First-principles data

| formula | space group | case | theory | remark | result |
|---|---|---|---|---|---|
| (100)-oriented GaAl2As3 surface | Pmn2_1 | 8.0 Å slab | HISS | - | theoretical E_g^dir 2.336 eV |
| ordered W0.25Mo0.75SeTe | Cm | atomically thin sheet, number of layers: 3 | HSE06+D3 | doubtful | electron affinity (EA) 5.23 eV |
| Zr8PdPt7Sn2Ge2Si4 | Cm | - | PBEsol | - | mean atomic volume 19.4 Å³/atom |
| Sn2Ge5 | P-1 | Si_Ge (site 2 of 5), 1 in every 20 substituted | optB86b-vdW | - | mean density of states in a window of roughly ±0.4 eV centred on E_F 0.085 states/eV per atom |
| (10-11)-oriented Co2PtNi2 surface | R-3m | 6.7 Å slab | r2SCAN | - | mean density of states in a window of roughly ±0.2 eV centred on E_F 0.966 states/eV per atom; spin polarization near the Fermi level -66.32 %; maximum atom-resolved spin moment 2.157 μB |
| ordered Hf0.25Ti0.75Ge | Pmmm | Hf_Ti (q = 0) (next to 8 Ge and 4 Ti), 32-atom supercell, elemental reference states | PBEsol | - | E_f 0.08 eV |
| (110)-oriented Rh2In5 surface | C2/m | 11.1 Å slab | BEEF-vdW | - | mean density of states in a window of roughly ±0.2 eV centred on E_F 0.481 states/eV per atom |
| MgV2HfO6 | R3 | neutral V vacancy (site 1 of 2), 40-atom cell, from the pure elements | r2SCAN | - | E_f 2.97 eV |